First-principles data

DFT-r2SCAN gives Ge4MnSr2Zn3 (P-4m2) a mean Bader charge (Sr) of 1.39 e, a mean Bader charge (Mn) of 0.58 e, a mean Bader charge (Zn) of 0.04 e and a mean Bader charge (Ge) of -0.87 e.
DFT-r2SCAN gives Ta3VW2 (P4/mmm) a magnetic moment of 0.00 μB/atom.
DFT-r2SCAN gives Ba3Cu2Ga3 (C2/m) an elastic constant (C44) of 14.4 GPa, an elastic constant (C55) of 7.1 GPa, an elastic constant (C66) of 24.5 GPa, an elastic constant (C15) of -0.2 GPa, an elastic constant (C25) of -0.6 GPa and an elastic constant (C35) of -0.5 GPa.
DFT-r2SCAN predicts that Au5Pt5Sr2 (Pmmm) has a permittivity at 633 nm (ε1) of -4.0 and a permittivity at 633 nm (ε2) of 22.
DFT-HSE06 predicts that LiAcPt2Sn2 (P-3m1) has a calculated band gap of 0.00 eV.
DFT-r2SCAN predicts that LaScPd2Ge2 (P-3m1) has a mean Bader basin volume (La) of 22.9 Å³, a mean Bader basin volume (Sc) of 10.6 Å³, a mean Bader basin volume (Pd) of 21.8 Å³ and a mean Bader basin volume (Ge) of 21.2 Å³.
r2SCAN+U gives BiCoO5P (P2_1/c) a quadrupole coupling size (Co) of 96.4 MHz, a highest NQR line (Co) of 20.3 MHz, a field gradient Vzz (P) of -0.60 ×10²¹ V/m² and a field gradient's asymmetry (P) of 0.44.
r2SCAN+rVV10 gives Cl12NaPu5 (C2/m) a states at the Fermi level per eV per atom of its element (Pu 6d) of 0.045, a states at the Fermi level per eV per atom of its element (Pu 5f) of 2.44 and a states at the Fermi level per eV per atom of its element (Cl 3p) of 0.020.
r2SCAN+rVV10 gives K3Ce3MnS8 (R-3m) a nearest neighbours (Mn–S) of 2.67 Å, a nearest neighbours (Ce–S) of 2.75 Å and a nearest neighbours (K–S) of 3.15 Å.
DFT-r2SCAN gives PdPtV (Imm2) a formation energy of -0.49 eV/atom.
r2SCAN+rVV10 shifted to the HSE06 gap gives C11H11Cl4N3OPd (P-1) an onset of direct absorption at 1 per μm of 2.87 eV, a calculated onset above band gap of 0.04 eV, an onset of direct absorption at 10 per μm of 4.13 eV, a direct absorption at 589 nm of 0.00 per μm and an efficiency of an ideal solar cell 0.5 μm thick by direct absorption of 5.8 %.
DFT-r2SCAN predicts that Nd2BiO2 (I4/mmm) has a quadrupole coupling size (O) of 0.537 MHz and a highest NQR line (O) of 0.161 MHz.